SnSi7C8 (F-43m, #216) by GFN1-xTB (tight binding) => mean electron mass 0.45 m_e